Compound	Symmetry	Theory	Result
TiCu2Au3	P4/mmm	r2SCAN meta-GGA	site moments (Ti) 0.73 μB
C10H10Br6CuN2	P-1	r²SCAN+rVV10	site moments (Cu) 0.51 μB
CrNi₇As₂Te₂	No. 139	r2SCAN meta-GGA	site moments (Cr) 2.59 μB
Ag2CoV2Te6	C2/m	r²SCAN+rVV10	site moments (Co) 0.46 μB; site moments (V) 1.98 μB
Sc₆ZnAs₂	No. 189	r2SCAN meta-GGA	site moments (As) -0.04 μB
LiAg₂F₄	No. 70	r2SCAN meta-GGA	site moments (Ag) 0.31 μB; site moments (F) 0.09 μB
ZrNi₈Zn₃	No. 156	r2SCAN meta-GGA	site moments (Zr) -0.06 μB
Rb₂MgCrF₆	No. 139	r²SCAN+U	site moments (Cr) 3.15 μB
LiSrPuCl₆	No. 163	r²SCAN+U	site moments (Pu) 4.72 μB
FrReF₆	No. 166	r2SCAN meta-GGA	site moments (Re) 0.91 μB; site moments (F) 0.06 μB
Rb3Ce2PaTe6	C2/m	r²SCAN+rVV10	site moments (Ce) 1.15 μB; site moments (Pa) 1.46 μB
Cs₄Y₃NpTe₈	No. 166	r²SCAN+rVV10	site moments (Np) 3.83 μB
Fe₆OF₁₁	No. 1	r²SCAN+U	site moments (O) 0.23 μB
Pb₂NpCl₈	No. 12	r²SCAN+rVV10	site moments (Np) 2.83 μB
KNiFe(PO4)2	P21/c	r²SCAN+U	site moments (Ni) -1.72 μB; site moments (Fe) 3.93 μB
Cu₃BrCl₃	No. 176	r²SCAN+rVV10	site moments (Cu) 0.10 μB
V₁₂FeSi₃	No. 47	r2SCAN meta-GGA	site moments (Fe) -1.49 μB
CrMnAs₂	No. 51	r2SCAN meta-GGA	site moments (Cr) 3.16 μB; site moments (Mn) 3.77 μB
NaBeTiTe3	P21/m	r²SCAN+rVV10	site moments (Ti) 0.91 μB
Sr₂CeRhO₆	No. 14	r2SCAN meta-GGA	site moments (Rh) 0.55 μB
HfCo₄Ge₂	No. 136	r2SCAN meta-GGA	site moments (Co) 1.67 μB
Cr₂(CN₂)₃	No. 167	r2SCAN meta-GGA	site moments (Cr) 2.48 μB; site moments (C) 0.03 μB
FeCoIrGa	No. 216	r2SCAN meta-GGA	site moments (Fe) 3.20 μB; site moments (Co) 1.65 μB; site moments (Ir) 0.41 μB; site moments (Ga) -0.03 μB
KFeCr₂O₇(O₂)	No. 11	r²SCAN+U	site moments (Fe) 3.91 μB